First-principles data

Formula	Space group	Case	experiment	Method	Remark	Result
rhombohedral cesium cadmium arsenide CsCd4As3	R-3m, rhombohedral	Va_Cs^{0}, 32-atom cell, from the pure elements	-	DFT-r2SCAN	-	E_f 2.26 eV
tetragonal Pd-Ni-Au compound PdNiAu2	P4/mmm, tetragonal	-	-	DFT-PBE	-	formation energy 0.00 eV atom⁻¹
monoclinic PbSO3	P2_1/m, monoclinic	-	PbSO3 (phase not stated): formation enthalpy -669.9 kJ/mol (298 K)	MS2	doubtful: it includes the strain energy of another functional's geometry	formation energy -1.24 eV atom⁻¹
Th2AsPTe2	P-4m2	-	-	DFT-r2SCAN	-	cell volume per atom 27.1 A^3/atom
triclinic GaAl5P4Sb2	P1, triclinic	S_Sb (next to 4 Al), 1 in 4	-	DFT-r2SCAN	doubtful	substitution energy -0.92 eV
Co2PtPdNi8	Pm	-	-	DFT-PBE	-	cell volume per atom 11.8 A^3/atom
orthorhombic Mo-Ni compound MoNi3	Pmmn, orthorhombic	(1 0 0) face, 8.3 Å film	-	DFT (LDA)	-	mean nearest-neighbor separation 2.435 angstrom; slab thickness d between the centres of the outermost atoms 6.148 angstrom; minimum interatomic distance 2.419 angstrom
tetragonal ordered Cu3Ta0.5Nb0.5Te4	P-42m, tetragonal	Ta_Cu^{0} (site 2 of 3), 32-atom cell	-	DFT-PBEsol	doubtful: the moment doesn't fit the electron count, so bands are partly filled on this k-mesh	net μ_spin per cell 0.887 Bohr magnetons; maximum local spin moment 0.281 Bohr magnetons
spinel ZnGa2O4	-	N_O, 6.25% N	-	DFT (LDA)	-	theoretical widest DOS gap near the Fermi level EF 1.607 eV; theoretical E_gap (HOMO-LUMO) 0.000 eV
monoclinic Cd6SSe5	Cm, monoclinic	Va_Se^{0} (site 2 of 5), 24-atom cell	-	DFT-PBE	-	theoretical widest DOS gap near the Fermi level EF 0.827 eV; theoretical E_gap (HOMO-LUMO) 0.827 eV
Ga3As2Sb	I-4m2	(100) surface, 8.2 Å film	-	DFT-PBEsol	-	mean nearest-neighbor separation 2.477 angstrom; slab thickness d between the centres of the outermost atoms 6.797 angstrom; minimum interatomic distance 2.421 angstrom
Hf3SeS5	-	two-dimensional (2D) nanosheet	-	DFT-PBEsol	-	VBM depth below vacuum 6.14 eV